hexagonal Ti3SiC2 (space group P6_3/mmc, #194), vacancy-mediated Zn diffusion, on Si's site, paired with a vacancy of Si
functional: RPBE on r²SCAN geometries
remark: the same calculation in r2SCAN missed its lab check
extrinsic diffusion activation energy (fixed vacancy concentration): 0.80 eV

bilayer of GaSe-type GaInS2 (S-In-Ga-S from the bottom) on GaSe-type GaInS2 (S-Ga-In-S from the bottom) with its upper layer shifted 1/6 of the cell's long diagonal from AbbA AbbA stacking, sites lettered from the bottom, anions in capitals, AbbA BccB is at 1/3
functional: r²SCAN+rVV10
remark: not checked against measurements
energy difference ΔE from the AbbA BccB stacking order: 42.83 meV per unit cell
vertical separation between the closest atomic planes of neighboring layers: 3.443 Å
electrostatic potential difference (vacuum above minus vacuum below): 1.3 mV

gaseous HfF4(NCMe), name: (acetonitrile)tetrafluorohafnium
functional: G0W0@ωB97X-D3(BJ)//ωB97X-D3(BJ)
remark: not checked against measurements
ionization energy of occupied level 7, counted from the highest, degenerate levels grouped: 15.4 eV
ionization energy of occupied level 8, counted from the highest, degenerate levels grouped: 16.7 eV
ionization energy of occupied level 9, counted from the highest, degenerate levels grouped: 17.5 eV
ionization energy of occupied level 10, counted from the highest, degenerate levels grouped: 19.0 eV
ionization energy of occupied level 11, counted from the highest, degenerate levels grouped: 26.5 eV
ionization energy of occupied level 12, counted from the highest, degenerate levels grouped: 30.5 eV

amorphous InGaO_x (In/Ga = 1/5), O atom (bonded to 3 Ga; 3.56 Å from the defect) at an O vacancy holding two H (charge +2; as one H on metal and a hydroxyl; the missing O was bonded to 1 In and 2 Ga; nearest metals Ga at 1.8 Å, Ga at 1.9 Å, In at 2.5 Å, Ga at 3.2 Å and Ga at 3.6 Å)
functional: r2SCAN
remark: not checked against measurements; a learned potential made the glass; without the cell's charged background, about 0.2 eV higher per unit of positive charge; with the core hole its sign may differ
ΔE_B(O 1s, initial state) with respect to the pristine-film O average: 0.44 eV
initial-state ΔBE(O 1s) vs. the same atom without the defect: 0.17 eV

SnO2 (P42/mnm) with Br on 1.04% of the O sites (5.7×10²⁰ cm⁻³), periodic array of neutral dopants, at the undoped r2SCAN lattice, site symmetry mm2, no spin-orbit coupling
functional: r2SCAN
remark: not checked against measurements; another form is close in energy, and other methods may prefer it
Fermi energy measured from the bottom of the conduction band for rigid filling of the undoped host bands with as many electrons: 0.899 eV
DOS(E_F) of the pristine host under equivalent rigid-band electron doping: 1.2e+21 per eV per cm³

4H-SiC(000-1) (top C atoms each bonded to one H) after replacing 12.2 H/nm² with Cl, 0.98 nm² cell
functional: rev-vdW-DF2//r²SCAN+rVV10
remark: a rebuilt layer, which a real surface needn't reach; on the hexagonally stacked one of this polytype's two terraces; r2SCAN+rVV10 missed its lab check on level shifts
vacuum level shift relative to the unmodified surface, referenced to the electrostatic potential deep in the slab: 2.62 eV

Si, C_Si–In_Si pair, net spin 1 μB at charge 0 and 0 μB at charge -1
functional: HSE06
remark: depends on the cell's size; from an extrapolated curve; such barriers missed their lab check, and real ones can be far lower
classical barrier for electron capture at charge state 0 (configuration-coordinate diagram): 1.62 eV
classical hole capture barrier at charge -1 from the configuration coordinate diagram: 0.05 eV

organosilicate glass (SiCOH) with one methyl group to each Si (modelled as Si22C22O33H66), reaction Si-CH3 + H2S → Si-SH + CH4 of one molecule with one Si-CH3 bond, lowest found in a search over such bonds
functional: PBE0-D3(BJ) on r²SCAN+rVV10 geometries
remark: barely checked against measurements; the glass is a bond-switching model; probably about 0.2 eV too low, to judge by coupled cluster on molecules
energy of the transition state with respect to the separated reactants (free molecule and glass): 1.86 eV